{"formula": "GaInSSe", "case": "two-dimensional crystal, two stacked monolayers, same orientation, selenium over hollow sites", "xc": "HSE06@PBE", "remark": "doubtful", "E_vac − E_CBM [eV]": 4.41}